Computed values

Crystal, System, Method, Remark, Thermodynamic transition level ε(+2/+1) relative to the valence band maximum of amorphous Al2O3 [eV]
an O vacancy near the interface of amorphous Al2O3 on amorphous SiO2, 2.6 Å into the amorphous Al2O3 from interface 1, HISS, one site in one model; a metastable level in HSE06; includes a wider rearrangement of the stack; a lower structure may be missing; the same calculation in HSE06 missed its lab check, 4.94